## TaF5 adsorbed on the clean α-Al2O3(0001) surface, molecularly adsorbed at 0.73 per nm²
RPBE-D3//r²SCAN+rVV10 results
remark: not checked against measurements; counts from the monomer, though the vapour can be largely dimers
ΔE_ads (negative means binding): -3.50 eV

## HF on unpassivated, bare Mo(110), molecularly adsorbed at 0.89 per nm²
RPA@PBEsol//r²SCAN+rVV10 results
remark: not checked against measurements; at best metastable, as a reacted form is lower in r2SCAN+rVV10
ΔE_ads (negative means binding): -0.12 eV

## TiBr4(ads) on bare monoclinic-phase ZrO2(-111), molecularly adsorbed at 0.75 per nm²
HSE06-D3//r²SCAN+rVV10 results
remark: not checked against measurements
ΔE_ads (negative means binding): -3.65 eV

## NH on fluorinated monoclinic HfO2(-111) with 18.3 F/nm², molecularly adsorbed at 0.76 per nm²
HSE06-D3//r²SCAN+rVV10 results
remark: not checked against measurements; the surface is metastable, as it has a lower form; a bond of the surface opens
ΔE_ads (negative means binding): -1.66 eV

## HCOOH/Ru(0001) with 1.3 EtCp nm⁻² preadsorbed, simulation cell of 1.59 nm² in the surface plane
r²SCAN+rVV10//rev-vdW-DF2 results
remark: the same calculation in rev-vdW-DF2 missed its lab check on clean surfaces
binding energy to the surface (negative if bound): -0.92 eV

## OsCp2 adsorbed on α-cristobalite SiO2(101) with 4.9 single silanols per nm², coverage 0.61 per nm², intact
RPBE-D3//r²SCAN+rVV10 results
remark: the same calculation in r2SCAN+rVV10 missed its lab check
ΔE_ads (negative means binding): -0.79 eV

## CH3NC(CH3)NCH2 adsorbed on Al3Sc(111) exposing both Al and Sc atoms
optB88-vdW//rev-vdW-DF2 results
remark: the same calculation in rev-vdW-DF2 missed its lab check
binding energy to the surface (negative if bound): -3.13 eV
formation energy w.r.t. CH4(g) + NH3(g) + H2(g): 2.90 eV

## AlCl2I surface species on an Al3Ti(110) slab with aluminum termination
RPBE//rev-vdW-DF2 results
remark: the same calculation in rev-vdW-DF2 missed its lab check
binding energy to the surface (negative if bound): -1.26 eV
ΔE_form (ref. Al(s), HCl(g), HI(g), H2(g)): -4.07 eV

## Ti(OiPr)4 adsorbed on hydroxylated bixbyite Y2O3(111), with 3.1 bridging OH per nm², molecularly adsorbed at 0.52 per nm²
ωB97M-V//r²SCAN+rVV10 results
remark: not checked against measurements
ΔE_ads (negative means binding): -3.35 eV

## Hf(NEtMe)4 adsorbed on Si(111), with one H on each top Si atom, molecularly adsorbed at 0.65 per nm²
RPBE-D3//r²SCAN+rVV10 results
remark: not checked against measurements
ΔE_ads (negative means binding): -0.64 eV

## SiCl3CH3 adsorbate on the silicon-terminated (112) face of tetragonal-phase MoSi2
RPBE//rev-vdW-DF2 results
remark: the same calculation in rev-vdW-DF2 missed its lab check
binding energy to the surface (negative if bound): 0.21 eV
formation energy with CH4(g), SiH4(g), HCl(g) and H2(g) as reference species: -1.75 eV

## In(NMe2)3 adsorbed on bare bixbyite In2O3(111), molecularly adsorbed at 0.56 per nm²
HSE06-D3//r²SCAN+rVV10 results
remark: not checked against measurements; counts from the monomer, though the vapour can be largely dimers
ΔE_ads (negative means binding): -4.02 eV

## O3 adsorbed on amorphous InGaZnO4 with 6.9 OH per nm², coverage 0.86 per nm², intact
r²SCAN+rVV10 results
remark: not checked against measurements; one small patch, and a learned potential made the glass; the surface is metastable, as it has a lower form; a bond of the surface opens
ΔE_ads (negative means binding): -0.85 eV

## clean GaAs(110) with adsorbed SiH2Cl2, molecularly adsorbed at 0.74 per nm²
r²SCAN+rVV10 results
remark: this method missed its lab check; at best metastable, as a reacted form is lower in r2SCAN+rVV10
ΔE_ads (negative means binding): -0.51 eV

## AlI3 on Al/Ir-terminated IrAl(110) with 7.8 preadsorbed Cl atoms/nm², simulation cell of 1.02 nm² in the surface plane
RPBE//rev-vdW-DF2 results
remark: the same calculation in rev-vdW-DF2 missed its lab check on clean surfaces; the layer rearranges into a higher form than its reference, and a lower one may exist
binding energy to the surface (negative if bound): 0.74 eV

## CH3NH2 adsorbed on Ni(111)
r²SCAN+rVV10//rev-vdW-DF2 results
remark: the same calculation in rev-vdW-DF2 missed its lab check
binding energy to the surface (negative if bound): -1.24 eV
formation energy w.r.t. CH4(g) + NH3(g) + H2(g): -0.10 eV

## CH2CCHCCH adsorbed on Al-terminated θ-CuAl2(001)
optB88-vdW//rev-vdW-DF2 results
remark: the same calculation in rev-vdW-DF2 missed its lab check
binding energy to the surface (negative if bound): -3.50 eV
formation energy (reference species: CH4(g), H2(g)): 5.73 eV

## iPrOH adsorbed on TiN(111), with a full layer of O in the places of the next N, coverage 1.08 per nm², intact
vdW-DF2 results
remark: not checked against measurements; an idealized termination; a bond of the surface opens
ΔE_ads (negative means binding): -1.16 eV

## AlMe2Cl adsorbed on amorphous Si3N4 with 4.3 NH2 and 4.3 NH per nm², molecularly adsorbed at 0.86 per nm²
RPA+rSE@PBEsol//r²SCAN+rVV10 results
remark: not checked against measurements; one small patch, and a learned potential made the glass; counts from the monomer, though the vapour can be largely dimers; the surface is metastable, as it has a lower form
ΔE_ads (negative means binding): -1.90 eV

## CoCp2 adsorbed on bare rutile SnO2(110), molecularly adsorbed at 0.78 per nm²
r²SCAN+rVV10 results
remark: not checked against measurements; a self-trapped state could be lower; the gap nearly closes, so it's sensitive to the cell and method; depends on the slab's thickness
ΔE_ads (negative means binding): -2.34 eV

## CH3CHCH2/Cu(111)
r²SCAN+rVV10//rev-vdW-DF2 results
remark: the same calculation in rev-vdW-DF2 missed its lab check
binding energy to the surface (negative if bound): -0.67 eV
formation energy (reference species: CH4(g), H2(g)): 2.50 eV

## CH3C(CH2)NCCH2 surface species on a CoSi2(111) slab with silicon termination
optB88-vdW//rev-vdW-DF2 results
remark: the same calculation in rev-vdW-DF2 missed its lab check
binding energy to the surface (negative if bound): -2.29 eV
formation energy w.r.t. CH4(g) + NH3(g) + H2(g): 5.09 eV

## cyclo[CH(SiCl3)CHCHCHCH] adsorbed on Si-terminated C49-TiSi2(021) (axes a < c < b)
rev-vdW-DF2 results
remark: this method missed its lab check
binding energy to the surface (negative if bound): -1.21 eV
formation energy with HCl(g), SiH4(g), CH4(g) and H2(g) as reference species: 2.23 eV

## SiH(NMe2)3 adsorbed on AlN(0001), with NH2 on three in four of the top Al atoms and NH3 on the rest, molecularly adsorbed at 1.00 per nm²
r²SCAN+rVV10 results
remark: not checked against measurements; the slab has an unscreened polarization field
ΔE_ads (negative means binding): -0.63 eV

## SiMe3(OMe) adsorbed on Si0.5Ge0.5(100)-(2×1), with one H on each dimer atom, molecularly adsorbed at 0.82 per nm²
RPA@PBEsol//r²SCAN+rVV10 results
remark: not checked against measurements; one random arrangement of the alloy
ΔE_ads (negative means binding): -0.28 eV

## clean GaN(10-10) with adsorbed Cl2, molecularly adsorbed at 1.01 per nm²
rev-vdW-DF2//r²SCAN+rVV10 results
remark: not checked against measurements; at best metastable, as a reacted form is lower in r2SCAN+rVV10
ΔE_ads (negative means binding): -0.84 eV

## Ir(MeCp)(chd) adsorbed on Ir(111) precovered with 5.6 NH per nm², 1.61 nm² cell, chd: 1,3-cyclohexadiene
rev-vdW-DF2 results
remark: this method missed its lab check on clean surfaces; the layer has a lower arrangement that the search missed; the search may have missed a lower arrangement of the layer
binding energy to the surface (negative if bound): -0.98 eV

## SiH3I on the Ni/Si-terminated NiSi(010) surface (b < a < c setting)
rev-vdW-DF2 results
remark: this method missed its lab check; some starts fell apart, so it may be short-lived
binding energy to the surface (negative if bound): -1.17 eV
formation energy w.r.t. SiH4(g) + HI(g) + H2(g): -1.82 eV

## acetylacetone (enol) adsorbed on bare β-Mo2N(001), coverage 0.69 per nm², intact
rev-vdW-DF2 results
remark: the same calculation in r2SCAN+rVV10 missed its lab check; the surface is metastable, as it has a lower form
ΔE_ads (negative means binding): -2.61 eV

## CH3F on freestanding 1L-MoS2, molecularly adsorbed at 0.72 per nm²
r²SCAN+rVV10 results
remark: not checked against measurements
ΔE_ads (negative means binding): -0.19 eV

## octafluorocyclobutane adsorbed on 4H-SiC(0001), with one OH on each top Si atom, molecularly adsorbed at 1.02 per nm²
HSE06-D3//r²SCAN+rVV10 results
remark: not checked against measurements; an idealized termination
ΔE_ads (negative means binding): -0.26 eV

## SiH2Cl2 adsorbed on Ge(100)-(2×1), with one H on each dimer atom, coverage 0.78 per nm², intact
r²SCAN+rVV10 results
remark: not checked against measurements
ΔE_ads (negative means binding): -0.31 eV